Within HSE06, rhombohedral lithium indate [R-3m] is found to have an enthalpy of formation of -1.7 eV atom⁻¹.